formula  symmetry  case  functional  remark  surface formation energy [J/m²]  experiment
MgCdZnO3  Imm2  (100) surface, 8.3 Å film  MACE-MPA-0 (machine-learned potential)  -  1.0  -
Y2CSe  R-3m  (11-20) surface, 7.4 Å film  MACE-MPA-0 (machine-learned potential)  -  1.3  -
hcp Al  P63/mmc  (10-10) surface, 7.4 Å film  EAM (force field)  -  0.7  Al (Fm-3m): mean surface energy = 0.98 J/m² (crystal-vapor)
ordered In0.5Ga0.5Se  P4/mmm  (110) surface, 5.8 Å film  PET-MAD-S 1.6 (machine-learned potential)  -  0.2  -
TiPdSi2  Pmn21  (100) surface, 3.9 Å film  PET-OMat-S (machine-learned potential)  -  1.2  -
wurtzite zinc telluride  P63mc  (11-20) surface, 8.6 Å film  LDA  doubtful: it includes the strain energy of another functional's geometry  0.5  ZnTe (F-43m): surface energy = 0.56 J/m² ((110) face, fracture energy, fracture experiments)
herzenbergite (tin monosulfide)  -  (010) surface, 6.0 Å film  optB86b-vdW  doubtful: it includes the strain energy of another functional's geometry  0.6  -
wurtzite MgO  P63mc  (10-10) surface, 14.3 Å film  PBEsol  -  1.4  MgO (Fm-3m): mean surface energy = 1 J/m² (298 K, in vacuum)
ordered SnSe0.5Te0.5  C2/m  (100) surface, 7.1 Å film  PET-OMat-S (machine-learned potential)  -  0.3  -
Hf4AuZn  C2/m  (100) surface, 5.7 Å film  PET-OMat-S (machine-learned potential)  -  2.2  -
FeTeS  Pmn21  (100) surface, 5.4 Å film  PBE  doubtful: it includes the strain energy of another functional's geometry  1.0  -
Ru2Cu3Al5  C2/m  (110) surface, 4.0 Å film  r2SCAN  doubtful: it includes the strain energy of another functional's geometry  1.9  -